DFT results

Mg4GaSn [P4/mmm], (101) surface, 3.8 Å film by DFT-r2SCAN => density of states within about 0.2 eV of the Fermi level 0.549 states/eV per atom
Pd4WV [P4/mmm, #123], (110) surface plane, 7.7 Å thick film by DFT (LDA) => density of states within about 0.2 eV of the Fermi level 0.991 states/eV per atom
PtCuSrGe2 [I-4m2, #119], (100) surface plane, 12.9 Å thick film by r2SCAN+SOC => density of states within about 0.2 eV of the Fermi level 0.434 states/eV per atom
MgNi2Si2 [I4/mmm], (100) surface, 7.6 Å film by DFT-HSE06 => density of states within about 0.2 eV of the Fermi level 0.391 states/eV per atom
NaCd4As3 [R-3m], (11-20) surface, 8.9 Å film by DFT (LDA) => density of states within about 0.2 eV of the Fermi level 0.046 states/eV per atom
Mo5W4Nb [P4/mmm, #123], (110) surface plane, 8.9 Å thick film by DFT-PBEsol => density of states within about 0.2 eV of the Fermi level 0.777 states/eV per atom
ordered Hf0.5Ti1.5Cu [P4mm, #99], (110) surface plane, 8.4 Å thick film by DFT-HSE06 => density of states within about 0.2 eV of the Fermi level 0.837 states/eV per atom
Cu4Pd7Ti [P-3m1, #164], (10-10) surface plane, 11.1 Å thick film by DFT (LDA) (remark: doubtful: the cell's symmetry or starting geometry may have kept it from a lower structure) => density of states within about 0.2 eV of the Fermi level 0.533 states/eV per atom
Ti3Sc [Pmmn, #59], (001) surface plane, 20.9 Å thick film by HISS => density of states within about 0.2 eV of the Fermi level 0.670 states/eV per atom
Cu5Mo [P4/mmm, #123], (110) surface plane, 3.6 Å thick film by DFT-r2SCAN => density of states within about 0.2 eV of the Fermi level 0.550 states/eV per atom
InAuPd [R-3m, #166] by rev-vdW-DF2 => density of states within about 0.2 eV of the Fermi level 0.424 states/eV per atom
Ta5Rh4Pt [P4/mmm], (101) surface, 5.6 Å film by DFT-HSE06 => density of states within about 0.2 eV of the Fermi level 0.738 states/eV per atom
CoZrSi [P4/nmm, #129] by v2-sregTM => density of states within about 0.2 eV of the Fermi level 0.787 states/eV per atom
CaLaPd4Ge2 [P-6m2] by DFT-PBEsol => density of states within about 0.2 eV of the Fermi level 0.577 states/eV per atom, shear modulus (Hill average) 32.87 GPa, Young's modulus (Hill average) 86.58 GPa, elastic constant C11 168.3 GPa, elastic constant C12 86.70 GPa, elastic constant C13 48.44 GPa
MoTiSi4 [C2/m, #12], (110) surface plane, 10.1 Å thick film by DFT-HSE06 => density of states within about 0.2 eV of the Fermi level 0.319 states/eV per atom
NiAgS2 [P6_3/mmc, #194] by DFT-r2SCAN => density of states within about 0.2 eV of the Fermi level 0.655 states/eV per atom